Simulation summary

crystal; space group; case; method; remark; result; measured
Pt2Cu; -; (0001)-oriented film, about 13 Å thick; PBEsol+SOC; -; work function 5.7 eV; -
VMoPt4; Pmmm; -; DFT-r2SCAN; -; "reflectance at 589 nm 63.90 %; refractive index at 589 nm 5.055; extinction coefficient at 589 nm 4.399; refractive index at 193 nm 1.126; extinction coefficient at 193 nm 2.103"; -
orthorhombic V3B4; #71; (0 1 0) facet, 4.5 Å film; HISS; -; computed band gap 0.0 eV; -
orthorhombic Mn2Fe4CoNi4Pd; #25; -; DFT-PBEsol; -; magnetic moment 1.4 μB/atom; -
monoclinic La2Ni; #12; -; DFT-PBEsol; -; "lattice constant a 11.92 Å; lattice constant b 3.755 Å; lattice constant c 8.732 Å"; -
tetragonal Zr2InAl; #123; -; r²SCAN-L; -; density of states within about 0.4 eV of the Fermi level 0.636 states/eV per atom; -
tetragonal IrCu3; #129; (1 0 0) facet, 5.4 Å film; DFT-PBEsol; -; surface energy 2.2 J/m2; -
Sb4STe5; Cm; sheet, 2 layers; HSEsol; -; computed smallest direct gap 0.563 eV; -
trigonal HfZr4MoN6; #156; O dopant on a N site (site 4 of 6), 1 in 24; DFT (LDA); doubtful: it includes the strain energy of another functional's geometry; substitution energy -1.7 eV; -
tetragonal LaZnAl2Si; #107; Hf dopant on a La site, 1 in 9; DFT-PBEsol; -; substitution energy 2.4 eV; -
tetragonal Ir8Pd; #139; -; DFT-PBEsol; -; computed band gap 0.0 eV; -
trigonal HgZn3S3Te; #156; (11-20) facet, 4.0 Å film; DFT-PBEsol; -; electron affinity 3.6 eV; -
orthorhombic Na4TlI5; #71; (1 0 0) facet, 9.1 Å film; DFT-PBEsol; -; ionization potential 5.0 eV; -
hexagonal GdPd2Ga3; #191; -; DFT-HSE06; -; computed band gap 0.0 eV; -
γ-GaSe; R3m; Mo substituting for Se (site 2 of 2), 1 in 14; HSE06+SOC; -; "net spin moment of the cell 1.999 μB; largest spin moment on one atom 1.862 μB; largest orbital moment on one atom, in size 0.724 μB"; -
tetragonal WMoCuAl5; #123; Mn dopant on a W site, 1 in 4; DFT-PBEsol; -; "density of states within about 0.4 eV of the Fermi level 0.216 states/eV per atom; spin polarisation near the Fermi level 6.03 %; net spin moment of the cell 1.219 μB; largest spin moment on one atom 1.626 μB"; -
trigonal Ti2V5W5; #156; Ta dopant on a vanadium site (next to 2 Ti, 3 V and 9 W), 1 in 15; DFT-r2SCAN; -; "lattice constant a 4.383 Å; lattice constant c 10.80 Å; mean distance from the doped site to its 14 nearest neighbours 2.897 Å; change in volume per atom 0.867 %"; -
trigonal Sr2CN2F2; #164; (11-20) facet, 10.0 Å film; optB88-vdW; doubtful: it includes the strain energy of another functional's geometry; surface energy 0.8 J/m2; -
tetragonal CaPtAs; #109; Si dopant on an As site (site 1 of 3), 16.7% Si; DFT-r2SCAN; -; "lattice constant a 4.184 Å; lattice constant c 43.80 Å; mean distance from the doped site to its 3 nearest neighbours 2.349 Å; change in volume per atom -0.794 %"; -
baddeleyite-type TaNO; -; Re dopant on a Ta site, 1 in 8; rSCAN; -; "computed widest gap near the Fermi level 0.915 eV; computed gap between filled and empty levels 0.915 eV"; undoped TaNO (P21/c): band gap 2.5 eV
tetragonal BaSrW2O8; #119; neutral O-site vacancy (site 2 of 2), 36-atom cell, from the pure elements; DFT-r2SCAN; -; formation energy 5.3 eV; -
rhombohedral YZnAsO; #166; (11-20) facet, 7.8 Å film; SOGGA; -; ionization potential 4.1 eV; -
orthorhombic NiSeO3; #62; (1 0 0) facet, 11.7 Å film; PET-OMat-S (machine-learned potential); not the ground state; surface energy 0.6 J/m2; -
monoclinic SnGe4Se3Te2; #8; neutral antisite Te on the Ge sublattice (site 4 of 4), 30-atom cell, from the pure elements; DFT-PBEsol; -; formation energy 1.2 eV; -